Calculated properties

1. ZrHfSi2 (space group P21/m): PET-OMat-S (machine-learned potential) lowest optical phonon at the zone centre (negative if imaginary) 114.7 cm⁻¹
2. YNbCoZn (space group Amm2): PBE density of states within about 0.2 eV of the Fermi level 0.814 states/eV per atom, mean Fermi velocity 2.643 10⁵ m/s
3. monoclinic intermetallic CoAu₂Ag (space group No. 12), -0.8% [100] uniaxial strain: PBEsol lattice constant a 9.054 Å, lattice constant b 2.770 Å, lattice constant c 5.011 Å, density 15.06 g/cm³, mean distance to the nearest neighbour 2.695 Å, shortest distance from Co to its first shell of neighbours 2.680 Å
4. monoclinic gallium aluminum oxide Ga₃AlO₆ (space group No. 8), under biaxial strain of -2.25% in the (010) plane: PBEsol energy relative to the unstrained cell 12.47 meV/atom, mean in-plane stress, positive in tension -8.413 GPa
5. calcite-type ZnCO₃: PBE lowest optical phonon at the zone centre (negative if imaginary) 139.0 cm⁻¹, mean electronic relative permittivity 3.415, long-wavelength refractive index (mean over directions) 1.848, birefringence (extraordinary less ordinary index) -0.255 [lab value: refractive index 1.7, size of the birefringence 0.23 (smithsonite, at 589 nm)]
6. monoclinic hafnium tungsten titanium silicide HfWTi₂Si₄ (space group No. 6), under biaxial strain of +2% in the (010) plane: r2SCAN lattice constant a 5.107 Å, lattice constant b 3.623 Å, lattice constant c 6.634 Å, density 7.716 g/cm³, mean distance to the nearest neighbour 2.495 Å, shortest distance from W to its first shell of neighbours 2.580 Å
7. monoclinic tantalum tungsten titanium nitride TaWTiN₃ (space group No. 8), -0.5% [010] uniaxial strain: PBE volume 10.3 Å³/atom
8. GeS, free-standing 2D crystal, +1.5% equibiaxial in-plane strain: PBEsol computed band gap 1.51 eV